{"formula": "Li2IrF", "sg": "R-3m", "xc": "r2SCAN meta-GGA", "atomic volume [Å3/atom]": 10.5}
{"formula": "ScAlGeH", "sg": "P4/nmm", "xc": "r2SCAN meta-GGA", "atomic volume [Å3/atom]": 13.9}